Calculated properties

We ran r²SCAN+rVV10 on LiBr7 in P-1 and found that its bulk over shear modulus is 2.23, its longitudinal sound speed is 2.30 km/s, its transverse sound speed is 1.22 km/s, its mean sound speed is 1.36 km/s, its Debye temperature is 130 K and its minimum lattice thermal conductivity is 0.27 W/(m K).
When Ba₄Al₃TiO₄(PO₄)₄F₄ in #2 is calculated with r2SCAN, the mean Bader basin volume (Ba) is 23.0 Å³, the mean Bader basin volume (Al) is 3.1 Å³, the mean Bader basin volume (Ti) is 6.8 Å³, the mean Bader basin volume (P) is 2.7 Å³, the mean Bader basin volume (O) is 14.0 Å³ and the mean Bader basin volume (F) is 13.2 Å³.
We ran r²SCAN+rVV10 on LiCaUS₄ in #74 and found that its formation energy is -1.78 eV/atom.
When Pd₂PtZn₄ in #65 is calculated with r2SCAN, the elastic constant (C11) is 179 GPa, the elastic constant (C12) is 128 GPa, the elastic constant (C13) is 120 GPa, the elastic constant (C22) is 241 GPa, the elastic constant (C23) is 75.0 GPa and the elastic constant (C33) is 203 GPa.
We ran r2SCAN on Y₂CuAg in #123 and found that its mean Bader charge (Y) is 1.55 e, its mean Bader charge (Cu) is -1.47 e and its mean Bader charge (Ag) is -1.63 e.
We ran r²SCAN+U shifted to the HSE06 gap on Na₅CoF₈ in #65 and found that its refractive index at 589 nm (along a) is 1.39, its refractive index at 589 nm (along b) is 1.37 and its refractive index at 589 nm (along c) is 1.40.
We ran r2SCAN on Cs₂RbZrOF₅ in #107 and found that its electron effective mass is 0.51 m_e.
When Au₂PdSn in #216 is calculated with r2SCAN, the formation energy is -0.15 eV/atom.